single interstitial Au atom in a-NbN, relaxed from the largest voids, site-averaged
functional: DFT (r2SCAN)
remark: a learned potential made the glass
Bader charge of Au (at the easiest hop's saddle): -0.67 e
Bader volume of Au (at the easiest hop's saddle): 21.8 Å³
magnetic moment of Au (at the easiest hop's saddle): 0 μB
distance from Au to its nearest atom (at the easiest hop's saddle): 2.39 Å

hexagonal Ti2AlC (space group P6_3/mmc), Au diffusion via vacancies, substitutional on the Al site, paired with V_Al
functional: DFT (r2SCAN)
Bader charge of Au (at the transition state): -1.85 e
magnetic moment of Au (at the transition state): 0 μB
relaxation volume (at the transition state): 1.9 Å³
shortest Au-Ti distance (at the transition state): 2.83 Å
shortest Au-Al distance (at the transition state): 2.83 Å

an extra Au atom in amorphous La2O3, charge +1, mean over cells
functional: DFT (r2SCAN)
remark: a learned potential made the glass
Bader charge of Au (at the start of migration): 0.23 e
net spin moment (at the start of migration): 0.0 μB
distance from Au to its nearest atom (at the start of migration): 1.99 Å
strain energy of the glass (at the start of migration): 0.29 eV

tetragonal Ta4N5 (space group I4/m), Au interstitial migration
functional: DFT (r2SCAN)
Bader charge of Au (at the transition state): -0.59 e
magnetic moment of Au (at the transition state): 0 μB
relaxation volume (at the transition state): 24.1 Å³
shortest Au-N distance (at the transition state): 2.32 Å
shortest Au-Ta distance (at the transition state): 2.50 Å

hexagonal VN (space group P-6m2), substitutional Au on the vanadium site
functional: DFT (r2SCAN)
Bader charge of Au: 0.23 e
magnetic moment of Au: 0 μB
relaxation volume: 7.5 Å³
shortest Au-N distance: 2.25 Å
shortest Au-V distance: 2.62 Å

extra Au atom in organosilicate glass (SiCOH), CH2 bridge fraction 25%, charge state q = +1, lowest-energy site per supercell, averaged over supercells
functional: DFT (r2SCAN)
remark: the glass is a bond-switching model
Bader charge of Au: 0.34 e
net spin moment: 0.0 μB